{"formula": "Co2La2PbSi", "sg": "P4mm", "case": "on the lattice of La2Co2GeSi", "xc": "r²SCAN", "N(E) within ~0.2 eV of EF [states/eV per atom]": 0.550, "DOS spin polarization near EF [%]": 9.81, "largest local magnetic moment (spin contribution) [Bohr magnetons]": 0.696}
{"formula": "CdMgSe2", "sg": "P-4m2", "case": "-0.75% biaxial strain in the (100) plane", "xc": "HSE06", "calculated band gap [eV]": 2.36}
{"formula": "CsCuAlF6", "sg": "C2", "xc": "PBEsol+D3", "largest local magnetic moment (spin contribution) [Bohr magnetons]": 0.725}
{"formula": "Al2NP", "sg": "P3m1", "xc": "r²SCANh", "volume per atom [Å3/atom]": 14.9}
{"formula": "Sn2SiGe", "sg": "Imm2", "xc": "PET-MAD-S 1.6 (machine-learned potential)", "ΔEf [eV atom⁻¹]": 0.09}
{"formula": "BeBi4CdSn2", "sg": "I-4", "xc": "TASK", "N(E) within ~0.2 eV of EF [states/eV per atom]": 0.032}
{"formula": "monoclinic zirconium(IV) oxide", "sg": "P21/c", "case": "-1.2% uniaxial strain along [010]", "xc": "PBEsol", "E(ε) − E(0) [meV per atom]": 1.202, "axial stress under uniaxial loading (tensile positive) [GPa]": -2.670}
{"formula": "BaLi2O4Ti", "sg": "I-42m", "xc": "HSE06", "volume per atom [Å3/atom]": 13.2}
{"formula": "Mg4O5Zn", "sg": "R-3m", "case": "at 6 GPa", "xc": "r²SCAN", "volume per atom [Å3/atom]": 9.0}
{"formula": "Na2AuH5", "sg": "I4mm", "xc": "MS2", "calculated lowest direct bandgap [eV]": 2.054}
{"formula": "Cd2S2TeZn", "sg": "Imm2", "xc": "Stillinger-Weber (force field)", "remark": "without LO-TO splitting", "top zone-centre optical mode [1/cm]": 423}
{"formula": "CaMg2Au2", "sg": "I4/mmm", "xc": "SCAN", "ΔEf [eV atom⁻¹]": -0.82}